Simulation summary

- interstitial H near the interface of amorphous Al2O3 on β-Ga2O3(-201), distance to interface 1 = 5.3 Å, in a-Al2O3, CN(O) = 1 at q = +1, CN(Al) = 2 at q = -1: HISS (remark: one site in one model; the same calculation in HSE06 missed its lab check) transition level above valence band of β-Ga2O3 (+1/-1) 5.22 eV